Computed values

- HfZrCl8 (P-1), -3.6% biaxial strain in the (100) plane: PBE+D3(BJ) me* 3.99 m_0
- Mg6AuAg (I4/mmm): MACE-MPA-0 (machine-learned potential) (remark: doubtful) total energy with respect to the P4/mmm configuration with 33% unlike-atom pairs 3.727 meV atom⁻¹
- CrVBi2 (P-3m1), +0.8% biaxial strain in the (0001) plane: SevenNet-0 (machine-learned potential) (remark: doubtful: it relaxed to a cell whose proportions differ from the given one's by over 8%) volume 23.2 Å³/atom
- Pb4C3Ge (Amm2), -2% uniaxial strain along [001]: revPBE+D3(BJ) density of states N(E) averaged over approximately EF ± 0.2 eV 0.165 states/eV per atom
- Au4Ag (R-3m): DFT-PBE a-axis length 2.917 angstrom, lattice parameter c 36.40 angstrom, mass per unit volume 16.64 g/cm^3, avg. NN distance rNN 2.917 angstrom
- Pt4GeSi3 (Pm): PW91 calculated energy gap 0.00 eV
- SnPb5Si2 (Cm): DFT-PBEsol (remark: doubtful: it includes the strain energy of another functional's geometry) E_f 0.35 eV/atom
- GaAlSb2 (C2/m): PET-OMAD-S (machine-learned potential) polycrystalline shear modulus in the Voigt-Reuss-Hill approximation 24.24 GPa, Hill-averaged Young's modulus 63.72 GPa, isotropic Poisson ratio (VRH) 0.314, longitudinal wave velocity of the polycrystalline aggregate 3.789 km s⁻¹, polycrystalline transverse sound velocity 1.973 km s⁻¹, Debye temperature derived from elastic moduli 232.2 K